First-principles data

| Crystal | Symmetry | System | Functional | Remark | Result | expt. |
|---|---|---|---|---|---|---|
| monoclinic Ga₂O₃ | - | Ca-on-Ga substitution neighboring a vacant Ga site (CaGa–VGa), 4-fold O-coordinated Ga site (mean distance 1.84 Å) and 6-fold O-coordinated Ga site (mean distance 2.00 Å), total magnetic moment 2 μB for q = 0 and 1 μB for q = -1 | r2SCAN | the same atoms are lower as another defect; the spin is unsure | mass-weighted atomic displacement between the relaxed 0 and -1 charge states 2.50 amu^½ Å; maximum ionic displacement between the 0 and -1 charge states 0.23 Å | - |
| wurtzite ZnO | P63mc | In on Zn's site next to a vacancy of O, net spin 0 μB at charge +3 and 1 μB at charge +2, in a metastable form at charge +2 | HISS | one charge is never the lowest (negative U); the pair isn't bound at some charges; this method missed its lab check | E(2+/3+) - E_VBM 1.58 eV; E_CBM - E(2+/3+) 1.88 eV | - |
| amorphous InZnO_x (In/Zn = 5/1) | - | Zn atom (bonded to 4 O; 3.07 Å from the defect) at an O vacancy (charge +2; the missing O was bonded to 2 In and 1 Zn; nearest metals Zn at 2.3 Å, In at 2.3 Å, In at 2.5 Å, Zn at 3.0 Å and Zn at 3.1 Å) | LAK on r2SCAN geometries | such values missed their lab check; a learned potential made the glass | ⁶⁷Zn quadrupole coupling C_Q (eQV_zz/h) -18.9 MHz | - |
| clean GaN(10-10) | - | reaction GaCl3(g) → GaCl2* + Cl* (dissociative adsorption; GaCl2 goes to the Ga atom and Cl to the N atom) at two top atoms that face each other across a trough (bare Ga and bare N), 1.32 nm² cell | ωB97M-V//r2SCAN+rVV10 | not checked against measurements | energy of adsorption before reaction, with negative values for bound states -3.32 eV | - |
| Mn diffusion along the Σ17 (410)[001] symmetric tilt grain boundary in fcc Cu | - | - | PBEsol | the same calculation in r2SCAN missed its lab check | activation energy Q for diffusion parallel to [14̄0], incl. any defect formation 1.85 eV | - |
| HfZrO₄ | Pc, no. 7 | Y-on-Hf substitution neighboring a vacant O site (YHf–VO), polar orthorhombic phase, Hf and Zr in alternate (001) planes, charge 0, spin 1/2, on the O site with 2 Hf and 1 Zr at a mean 2.11 Å, about C1 symmetry, nucleus: O with 2 Hf at 2.02 to 2.21 Å and 1 Zr at 2.15 Å, 4.05 Å from the atom with the most spin | DD-PBE0 on HSE06 geometries | - | ¹⁷O A_iso -8.21 MHz; anisotropic part b of the ¹⁷O hyperfine interaction (A∥ = a_iso + 2b) -2.21 MHz; ¹⁷O CQ 1.64 MHz; Voronoi spin population of the atom 0.039 electrons | - |
| clean β-Si₃N₄(0001) surface | - | O atom (bonded to C, and to Si of the surface; O-C 1.33 Å, O-surface Si 1.71 Å; one of 2 alike) of intact adsorbed dicobalt hexacarbonyl tert-butylacetylene, surface coverage 0.67 nm⁻² | HSE06 ΔSCF on r2SCAN+rVV10 geometries | not checked against measurements; the surface is metastable, as it has a lower form; partly dissociated, with a bond stretched by over 18%; at best metastable, as a reacted form is lower; a bond of the surface opens; less sure, as electrons probably drifted into a level that the hole pulls down | core-level O 1s binding-energy shift (relative to O bonded to C in gaseous CCTBA) -2.00 eV | - |
| missing nitrogen atom with 2 added hydrogen atoms near the GaN(0001)/Al₂O₃ interface | - | 0.9 Å into the GaN from its (0001̄) nitrogen-face interface with Al₂O₃ (interface 2) | HISS | one site in one model; one charge is only metastable; the passivant doesn't stay bonded at the defect; the defect moves or rebonds away from this site; includes a wider rearrangement of the stack; an unsure charge correction; the same calculation in HSE06 missed its lab check | (+4/+3) charge transition level above the VBM of GaN -0.62 eV | - |
| O adsorbed on clean Ta(110), coverage 26.1 nm⁻² | - | reaction H2O(g) → O(surface) + H2(g), surface area of 0.92 nm² per cell | r2SCAN+rVV10 | this method missed its lab check; a rebuilt layer, which a real surface needn't reach | mean ΔE_rxn from zero up to this coverage -2.14 eV | - |
| Ni-substituted Ti(0001) (one host atom replaced in the top layer) | - | - | RPBE on rescaled rev-vdW-DF2 geometries | the same calculation in rev-vdW-DF2 missed its lab check on pure metals; magnetic, but relaxed without spin | substitution energy relative to bulk Ti and ferromagnetic bulk Ni -0.65 eV; energy of segregation from the corresponding site 4.5 Å deep to this site (negative if favorable) -0.50 eV | - |
| GaAs | F-43m | Mn on Ga's site at the Ga core of the perfect 60° dislocation, Burgers vector 1/2⟨110⟩, line along ⟨110⟩, glide plane (111), core structure: glide set, with a 5/7 ring and a single period, one defect per 16.0 Å of line | r2SCAN | this method missed its lab check in Si | dislocation binding energy of the defect with charge 0, positive if attractive 0.58 eV | - |
| OsAl | Pm3̄m, no. 221 | Cd diffusion via vacancies, substitutional on the Os site, paired with V_Os | RPBE on r2SCAN geometries | not checked against measurements; an upper bound; activation energies built on it missed their lab check | migration barrier in all three dimensions 2.89 eV; peak energy of the highest impurity–vacancy exchange step, measured from the most strongly bound impurity–vacancy pair 1.66 eV | - |
| R3m InGaZnO₄ with H substituted for 1% of the O atoms (4.9×10²⁰ cm⁻³) | - | Ga, Zn in separate layers, ordered array of neutral dopants, site adjacent to 1 Ga and 3 Zn atoms, undoped-host r2SCAN cell, SOC off | TASK on r2SCAN geometries | not checked against measurements | doped-to-undoped band velocity ratio at the Fermi surface, corrected for supercell band folding 0.93; band-unfolding weight on the Fermi surface 96 %; site-projected band weight on H (Fermi surface) 0.3 %; replaced-atom character of the undoped band at the Fermi surface 0.4 % | - |
| WH₃Br₂···AlH₂Br product complex formed by gas-phase ligand exchange between WH₂Br₃ and AlH₃ | - | spin multiplicity 2 | r2SCAN-D4//ωB97X-D3(BJ) | not checked against measurements; strong spin-orbit coupling is left out | ΔH_298 with respect to the isolated reactants -180.0 kJ/mol | - |
| Ge(001)-(2×1) surface terminated with hydrogen except at the reaction site | - | band of the rock of GeH3 bonded to Ge (4 modes per cell) at the reacting site after the step Ge2H6(g) → GeH3* + GeH3* (at the two atoms of one dimer (bare Ge and bare Ge)), in-plane cell area of 2.6 nm² | r2SCAN+rVV10 | not checked against measurements; the product may have lower forms | integrated IR absorption intensity per cell, polarised along the surface normal 0.4 km/mol | - |
| free-standing (100) slab of antipolar orthorhombic (Pbca) HfO₂ with 7 cation layers | - | 10.0 x 5.2 x 5.0 Å reference cell for hkl, uncovered surfaces | HSE06 on r2SCAN+rVV10 geometries | not checked against measurements | absolute vacuum-level difference between the two surfaces 0.18 eV | - |
| SiO₂ layer on the (001) surface of silicon | - | added Br atom (bonded to 1 Si at 2.20 Å; 2.7 Å into the amorphous SiO2 from the interface) at a Si dangling bond (backed by three O) with added Br (charge 0; 2.9 Å into the amorphous SiO2 from the interface) in a stack | PBEsol ΔSCF on HSE06 geometries | atoms' shifts narrowly missed their lab check; one small model of the interface | Br 3d5/2 BE (vs. Si VBM, calibrated to one measured peak) 70.22 eV | - |
| atomic N adsorbed on Mo(110) precovered with 1.1 PhMe per nm² | - | in-plane cell area 1.75 nm² | optB88-vdW//rev-vdW-DF2 | the same calculation in rev-vdW-DF2 missed its lab check on clean surfaces; the clean surface's cell may differ in width | change in adsorption energy relative to the clean surface (positive = weaker binding) -0.04 eV | - |
| (101) surface of α-cristobalite SiO₂ with 4.9 Q³ silanols per nm² | - | reaction O-As(NMe2)2* + H2O → O-As(NMe2)(OH)* + HNMe2 (co-reactant's ligand exchange; following O-H* + As(NMe2)3 → O-As(NMe2)2* + HNMe2; the grafted As is bonded to one O of the surface), in-plane supercell area of 1.63 nm² | HSE06-D3(BJ)//r2SCAN+rVV10 with a ωB97M-V cluster correction | not checked against measurements; includes a rearrangement after desorption | E_des of the gas-phase product -0.38 eV | - |
| Al-doped polar orthorhombic ZrO₂ (Pca2₁) with Al on 12.5% of cation sites and charge-compensating vacancies on 3.12% of O sites | - | (001)-oriented film at +2% biaxial strain, single Zr₂₈Al₄O₆₂ special quasirandom structure | r2SCAN+rVV10 | the polar phase is strongly distorted; a more distorted form of the stress-free polar phase is lower | theoretical density 5.501 g/cm3; effective polar phonon wavenumber 247 1/cm | - |
| bare Si(111), with adatoms and rest atoms (2×2) | - | surface Si atom (bonded to 3 Si, and to Cl of the adsorbate; 1.2 Å below the adsorbate-free surface's top heavy atom) beside reacted MoO2Cl2 (split into ClMoO2 (on Si) and Cl (on Si)), surface coverage 0.65 nm⁻² | r2SCAN+rVV10 | the real surface's full reconstruction is left out; other products may be lower | min. Si-Si bond distance 2.32 Å; Si-Si bond length (max) 2.35 Å; Si–Cl(ads) bond length 2.09 Å | - |
| an extra Nb atom in hydrogenated amorphous silicon nitride (SiN:H) with 20% H | - | charge +3, Fermi level at mid-gap, mean over cells' lowest sites | r2SCAN+rVV10 on r2SCAN geometries | not checked against measurements; the glass is a bond-switching model; the guest binds to a flaw of the glass in some cells | solution energy relative to bulk Nb 3.83 eV; solution energy with a gas-phase Nb atom as reference -2.93 eV | - |
| In monomer on Zn(0001) | - | - | r2SCAN+rVV10 | this method missed its lab check on metal adatoms | energy of adsorption from the free atom (negative for stable adsorption) -1.925 eV | - |
| WSi2 | I4/mmm | free-standing 1.14 nm thick (110) film, 5 atomic layers, with 5.6 F atoms/nm² adsorbed in an ordered layer on the top face, 300 K, current along [1-1-1], by projection on atomic spheres | r2SCAN | magnetic here, unlike the bulk, perhaps spuriously; functionals differ widely on its moments | fraction of the ballistic conductance carried by the adsorbed F atoms 5.2 %; relative contribution of atomic layer 1 from the top (tungsten and silicon) to the ballistic conductance 34.8 %; relative contribution of atomic layer 2 from the top (tungsten and silicon) to the ballistic conductance 10.4 %; relative contribution of atomic layer 3 from the top (tungsten and silicon) to the ballistic conductance 9.3 %; relative contribution of atomic layer 4 from the top (tungsten and silicon) to the ballistic conductance 10.3 %; relative contribution of atomic layer 5 from the top (tungsten and silicon) to the ballistic conductance 30.1 % | - |
| amorphous GaZnO_x (Ga/Zn = 2/1) | - | O atom (bonded to 2 Ga and 1 Zn; 2.98 Å from the defect) at interstitial H (charge -1; as H on metal; nearest metals Ga at 1.6 Å, Zn at 1.8 Å, Ga at 2.9 Å, Ga at 3.2 Å and Zn at 3.2 Å) | HSE06 on r2SCAN geometries | such values missed their lab check; a learned potential made the glass; usually not the lowest form at this charge | ¹⁷O quadrupolar coupling constant C_Q 5.15 MHz | - |
| reaction SiClN(CH₃)₂* → N(CH₃)₂* + SiCl* on Mo/Si-terminated tetragonal MoSi₂(110) | - | - | RPBE//rev-vdW-DF2 | - | activation energy from the adsorbed reactant 0.90 eV | - |
| Ni (132) | Fm3̄m, no. 225 | stepped surface with (111) terraces, unreconstructed | LDA on rescaled PBEsol geometries | not checked against measurements | surface formation energy 2.99 J/m² | Ni (Fm-3m): mean surface energy 1.9 J/m² |
| dissociation of adsorbed SiH₃Cl into adsorbed SiH₂Cl and H on Ni/Si-terminated NiSi(111) with 6.9 preadsorbed Cl atoms per nm² | - | in-plane cell area 1.16 nm² | RPBE//rev-vdW-DF2 | any barrier to entering the layer is left out | transition-state energy relative to the gas-phase reactant 1.37 eV | - |
| InGaZnO₄ | P2/m, no. 10 | Sn-on-In substitution neighboring a native O interstitial (Sn_In–Oᵢ), cations ordered, In site, first shell of 6 O with mean distance 2.19 Å, m_tot = 1 μB at q = 0 and 0 μB at q = -1 | HISS | one charge is never the lowest (negative U); it has rearranged away from the named sites; the pair isn't bound at some charges; the carrier changes its orbital on the way; one vibration describes it poorly; such barriers missed their lab check, and real ones can be far lower | classical electron trapping barrier from configuration-coordinate potential energy curves, defect charge 0 before capture 0.41 eV | - |
| amorphous In-Ga oxide (In:Ga = 1:2) | - | Ga atom (bonded to 4 O; 3.77 Å from the defect) at interstitial H (charge -1; as H on metal; nearest metals Ga at 1.5 Å, Ga at 2.5 Å, Ga at 3.0 Å, Ga at 3.1 Å and Ga at 3.3 Å) | r2SCAN | not checked against measurements; a learned potential made the glass; usually not the lowest form at this charge; without the cell's charged background, about 0.2 eV higher per unit of positive charge; with the core hole its sign may differ | initial-state Ga 1s core-level shift (CLS) from the mean Ga binding energy in the defect-free film 0.04 eV; Ga 1s binding energy shift in the initial-state approximation, relative to the same atom without the defect -0.36 eV | - |
| Ni₂Si | Pnma, no. 62 | native Ni interstitial (Niᵢ), Ni-Ni dumbbell on the Ni site, approximately along ⟨010⟩ | PBEsol + dilute-defect thermodynamics with r2SCAN vibrations | not checked against measurements | log10 of the equilibrium defect site fraction (per lattice site) at 400 °C, on-stoichiometry -23.1; log10 of the equilibrium defect concentration per lattice site at 400 °C with 0.2 at.% excess Ni -21.5; log10 of the equilibrium defect concentration per lattice site at 400 °C with 0.2 at.% excess Si -27.5 | - |
| anatase polymorph of TiO₂ with 1 Gd and 1 Ta incorporated substitutionally at Ti sites for every 16 formula units | - | stress-free P1 structure, lowest-energy arrangement identified, parent anatase axes, a ≤ b | r2SCAN+rVV10 | not checked against measurements | lattice parameter a 3.806 Å; b lattice parameter 3.810 Å; c 9.748 Å; formula-unit volume 35.33 Å^3; max(abs(α − 90°), abs(β − 90°), abs(γ − 90°)) 0.5 degrees | - |